DFT results

MgZnO2 (Pmc2₁) containing 6.6×10²⁰ cm⁻³ W dopants on Mg sites (W occupancy of 3.12% of the Mg sites) (ordered alloy, periodic array of neutral dopants, at the undoped r2SCAN lattice, site symmetry m, no spin-orbit coupling) was studied in r2SCAN (remark: the same calculation in HSE06 missed its lab check; another form is close in energy, and other methods may prefer it), where its optical effective mass along a (undoped host with as many electrons in rigid bands) equals 0.429 m_e, its optical effective mass along b (undoped host with as many electrons in rigid bands) equals 0.448 m_e and its optical effective mass along c (undoped host with as many electrons in rigid bands) equals 0.439 m_e.